According to DFT-r2SCAN, the hcp Ru(0001) / I4/mmm Al4Ca(100) junction (bottom layer named first, 29:4 surface-cell coincidence, residual strain ≤ 2.2%, close-packed rows at 9° to those of the preceding crystal) (remark: this method missed its lab check; an idealized interface) has an interfacial work of adhesion, Al4Ca overlayer on Ru of 3.40 J m⁻².
At the DFT-PBEsol level, the MnP-type NiSi(010) / NaCl-type TaN(111) (7 atomic planes, N-terminated) / MnP-type NiSi(010) junction (lowest layer named first, shared in-plane supercell holding 3:10:3 surface cells, peak strain 2.3%, angle between close-packed rows across the lower interface 7°, across the upper 7°) (remark: the same calculation in r2SCAN missed its lab check; an idealized interface; a layer is distorted or partly rebuilt) shows a work of adhesion between the TaN and the upper NiSi of 1.80 J m⁻².
According to DFT-r2SCAN, the coincidence interface of Al-terminated θ-CuAl2(001) with O-terminated α-quartz SiO2(0001) (3:5 coincidence cell, rotation angle 15°, SiO2 strained by 3.5% and -0.4%) (remark: this method missed its lab check; an idealized interface; the partner is strained, as a thick film wouldn't be; a lower structure may exist; the partner has distorted; the bare oxygen-rich face may have a lower form) has a work of adhesion of the interface of 5.77 J m⁻² and a work of separation for cleavage at the interface, each surface retaining its interfacial atoms of 5.77 J m⁻².
At the DFT-PBEsol level, the bcc W(110) / 4 atomic planes of W2N (fcc metal with ordered N in half of its octahedral holes)(001) / bcc W(110) junction (listed from the bottom up, matched at 8:3:8 surface cells, strained by up to 3%, each crystal's close-packed rows turned from the last one's by 8° then 8°) (remark: the same calculation in r2SCAN missed its lab check; an idealized interface; a layer is distorted or partly rebuilt; a lower structure may exist) shows an interfacial adhesion energy of the top W on W2N of 5.28 J m⁻².
At the RPBE level, the hcp Ru(0001) / 4 atomic planes of W2N (fcc metal with ordered N in half of its octahedral holes)(001) / hcp Ru(0001) junction (lowest layer named first, shared in-plane supercell holding 15:5:15 surface cells, peak strain 2.4%, angle between close-packed rows across the lower interface 4°, across the upper 4°) (remark: the same calculation in r2SCAN missed its lab check; an idealized interface; a layer is distorted or partly rebuilt; a lower structure may exist) shows an interfacial adhesion energy of the top Ru on W2N of 3.56 J m⁻².
According to DFT-r2SCAN, the bcc W/fcc Rh heterointerface with W(110) ∥ Rh(111) as the contact planes (bottom layer named first, 5:6 surface-cell coincidence, residual strain ≤ 1.9%, close-packed rows at 19° to those of the preceding crystal) (remark: this method missed its lab check; an idealized interface; it has moments that may be an artifact; a lower structure may exist) has a work of adhesion between the lower W and the upper Rh of 5.25 J m⁻².
At the RPBE level, the Ru (hcp)/HfN (rock salt, 4 atomic layers)/Ru (hcp) stack in the (0001)/(001)/(0001) orientation (lowest layer named first, shared in-plane supercell holding 5:3:5 surface cells, peak strain 2.3%, angle between close-packed rows across the lower interface 14°, across the upper 14°) (remark: the same calculation in r2SCAN missed its lab check; an idealized interface) shows an interfacial adhesion energy of the top Ru on HfN of 1.98 J m⁻².
At the DFT-r2SCAN level, the hcp Ru(0001) / Sc-terminated CrB-type ScSi(010) junction (listed bottom to top, 9:4 surface-cell match, strain ≤ 2.1%, close-packed rows parallel) (remark: this method missed its lab check; an idealized interface; a lower structure may exist) shows an interfacial work of adhesion, ScSi overlayer on Ru of 3.08 J m⁻².
At the RPBE level, the bcc Mo(110) / 1 atomic plane of rock-salt TiN(001) / bcc Mo(110) junction (lowest layer named first, shared in-plane supercell holding 7:5:7 surface cells, peak strain 2.6%, angle between close-packed rows across the lower interface 9°, across the upper 9°) (remark: the same calculation in r2SCAN missed its lab check; an idealized interface; a layer is distorted or partly rebuilt) shows an interfacial adhesion energy of the top Mo on TiN of 2.36 J m⁻².
According to vdW-DF-cx, the MnP-type NiSi(010) / one sheet of graphene / MnP-type NiSi(010) junction (stack given bottom to top, 3:16:3 coincidence cells, strain up to 1.9%, sequential in-plane rotations 10° then 10° of the close-packed rows relative to the layer below, sheet referenced to its zigzag rows) (remark: the same calculation in r2SCAN missed its lab check; an idealized interface; a lower structure may exist) has a work of adhesion (between the graphene and the upper NiSi) of 0.57 J/m².
According to RPBE, the interface between hcp Re(0001) and fcc Rh(111) (layers bottom-up, max. strain 1.3%, close-packed directions parallel) (remark: the same calculation in r2SCAN missed its lab check; an idealized interface) has a work of adhesion between the lower Re and the upper Rh of 4.85 J m⁻².
At the DFT-r2SCAN level, the fcc Cu(111)/HfN(001)/fcc Cu(111) junction with 4 atomic layers of rock-salt HfN (bottom electrode first and aligned with the top one, 15:8:15 matched surface cells, up to 1.8% strain, close-packed rows parallel) (remark: this method missed its lab check; an idealized interface) shows an interfacial adhesion energy of the top Cu on HfN of 1.97 J m⁻².
According to r²SCAN+rVV10, the C11b MoSi2(110) / one sheet of h-BN / C11b MoSi2(110) junction (listed from the bottom up, matched at 1:3:1 surface cells, strained by up to 2.2%, close-packed rows parallel, taking the sheet's zigzag rows) (remark: the same calculation in r2SCAN missed its lab check; an idealized interface) has a work of adhesion (between the h-BN and the upper MoSi2) of 0.80 J/m².
At the DFT-PBEsol level, the coincidence interface of Cu(111) with Si-terminated 3C-SiC(111) (13:9 coincidence cell, rotation angle 13.9°, SiC strained by -1.4% and -1.4%) (remark: the same calculation in r2SCAN missed its lab check; an idealized interface; its electronic or magnetic state is unsure) shows a work of adhesion of the interface of 3.70 J m⁻².
According to RPBE, the hcp Ru(0001) / 7 atomic planes of bcc Ta(110) / hcp Ru(0001) junction (lowest layer named first, shared in-plane supercell holding 11:9:11 surface cells, peak strain 0.1%, angle between close-packed rows across the lower interface 5°, across the upper 5°) (remark: the same calculation in r2SCAN missed its lab check; an idealized interface) has a thermodynamic work of adhesion, Ta/upper Ru interface of 4.59 J m⁻².
According to r²SCAN+rVV10, the fcc Rh(111) / one sheet of graphene / fcc Rh(111) junction (listed from the bottom up, matched at 13:16:13 surface cells, strained by up to 0.8%, each crystal's close-packed rows turned from the last one's by 14° then 14°, the two leads aligned, taking the sheet's zigzag rows) (remark: the same calculation in r2SCAN missed its lab check; an idealized interface; a layer is distorted or partly rebuilt; it has moments that may be an artifact) has a work of adhesion (between the graphene and the upper Rh) of 1.41 J/m².